SiO$_{2}$/Si$_{0.75}$Ge$_{0.25}$(001) with the substrate at its relaxed lattice constant, Ge atom (bonded to 3 Si at 2.42 to 2.43 Å and 1 Ge at 2.47 Å; 2.3 Å into the Si0.75Ge0.25 from the interface) in a stack by HSE06 ΔSCF (remark: atoms' shifts narrowly missed their lab check; one small model of the interface; the alloy is an ordered stand-in) -> germanium 2p binding energy minus its average over the interior of the Si$_{0.75}$Ge$_{0.25}$ 0.04 eV